DFT results

ordered CoSi0.25Ge0.75 (space group R3), substitutional bismuth impurity at the silicon site (Bi_{Si}), 1 in every 4 substituted
functional: DFT-PBE
substitution energy: 3.18 eV

BaSr2O3 (space group P-3m1), (10-10) slab, 12.8 Å thick
functional: DFT-PBEsol
calculated band gap: 0.60 eV

CoNiIn2 (space group P4/mmm), (110) slab, 4.4 Å thick
functional: DFT-PBEsol
mean distance to the nearest neighbour: 2.633 Å
distance between the film's outermost nuclei: 2.709 Å
shortest distance between two atoms: 2.621 Å

NbMoS4 (space group P-6m2), neutral Nb-on-Mo antisite, 24-atom cell, from the pure elements
functional: MACE-MPA-0 (machine-learned potential)
remark: doubtful: it includes the strain energy of another functional's geometry
defect formation energy: -0.47 eV

WMo2Si6 (space group C222), neutral Si vacancy (next to 2 Mo, 5 Si and 3 W), 36-atom cell
functional: DFT-PBEsol
mean outward shift of the defect site's first shell of neighbours: -0.059 Å
largest shift of a host atom: 0.183 Å

LuAlGa2O6 (space group Cm)
functional: MACE-MPA-0 (machine-learned potential)
remark: doubtful
energy of formation: -2.69 eV/atom

ZrO2 (space group C2/m), substitutional yttrium impurity at the zirconium site (Y_{Zr}) (site 2 of 2), doped with 12.5% yttrium
functional: DFT-PBE
lattice constant a: 13.48 Å
lattice constant b: 4.037 Å
lattice constant c: 7.127 Å
mean distance from the doped site to its 6 nearest neighbours: 2.263 Å
change in volume per atom: 2.437 %

Si3C2Ge (space group I-4m2)
functional: DFT-PBEsol
lattice constant a: 3.266 Å
lattice constant c: 14.85 Å
density: 3.795 g/cm³
mean distance to the nearest neighbour: 1.992 Å
shortest distance between two atoms: 1.922 Å

Zn2Ge2AsP3 (space group C2)
functional: DFT-PBE
mean distance from P to its 4 nearest neighbours: 2.376 Å
mean distance from As to its 4 nearest neighbours: 2.462 Å

VFeSb (space group F-43m), (110) slab, 8.2 Å thick
functional: MACE-MPA-0 (machine-learned potential)
surface energy: 1.26 J/m2

LaFe2Si2 (space group I4/mmm)
functional: DFT (LDA)
density of states within about 0.2 eV of the Fermi level: 0.689 states/eV per atom

Ba4ZrPb3O12 (space group Im-3m)
functional: SevenNet-0 (machine-learned potential)
volume: 16.2 Å³/atom

MoSeS (space group P-3m1), sheet, 1 layer
functional: rSCAN
remark: doubtful
ionization energy: 5.51 eV

Ga2AlSb3 (space group Imm2), (100) surface, 6.6 Å film
functional: DFT-PBE
remark: doubtful: the gap is so narrow that the bands may be crossed or inverted
calculated smallest direct gap: 0.556 eV

La6GaAs (space group P4/mmm), substitutional silicon impurity at the arsenic site (Si_{As}), 1 in every 4 substituted
functional: DFT-PBE
substitution energy: 1.04 eV

TiSi (space group Cmmm)
functional: DFT-PBE
density of states within about 0.2 eV of the Fermi level: 0.571 states/eV per atom
mean Fermi velocity: 4.663 10⁵ m/s

TaNbW2Mo2 (space group Amm2)
functional: DFT-PBEsol
volume: 16.1 Å³/atom

theta-Al2O3, substitutional nitrogen impurity at the oxygen site (N_{O}) (site 2 of 3), doped with 8.33% nitrogen
functional: DFT (LDA)
net spin moment of the cell: 1 μB
largest spin moment on one atom: 0.277 μB

Zr2Co6Cu6P7 (space group Pm)
functional: DFT-PBE
lattice constant a: 9.155 Å
lattice constant b: 3.583 Å
lattice constant c: 9.181 Å
β of the conventional cell: 119.7 °

zincblende AlP, (110) slab, 11.6 Å thick
functional: DFT-r2SCAN
remark: doubtful: it includes the strain energy of another functional's geometry
surface energy: 1.05 J/m2

Pb2SSe (space group R-3m), Cl substituting for S, 1 in 7
functional: PET-OMat-S (machine-learned potential)
substitution energy: -0.77 eV

AlB3P2As2 (space group R3m)
functional: DFT (LDA)
shear modulus (Hill average): 96.17 GPa
Young's modulus (Hill average): 230.8 GPa
elastic constant C11: 266.1 GPa
elastic constant C12: 53.64 GPa
elastic constant C13: 49.40 GPa

HfSnSi2O8 (space group I-4m2), Sb substituting for Sn, 1 in 4
functional: DFT-PBE
net spin moment of the cell: 0.926 μB
largest spin moment on one atom: 0.181 μB

ZrNi4As2 (space group P4_2/mnm)
functional: LAK
density of states within about 0.4 eV of the Fermi level: 0.686 states/eV per atom